Simulation summary

1. tiemannite (mercury(II) selenide), (110) surface, film 11.1 angstroms in thickness: PBE+D3(BJ) ionization potential 5.3 eV [expt.: HgSe (F-43m): ionisation energy = 5.8 eV (photoelectric threshold)]
2. face-centered cubic palladium, (111) surface, film 13.4 angstroms in thickness: LDA (VWN) average DOS within approximately ±0.2 eV of the Fermi level 2.228 states/eV per atom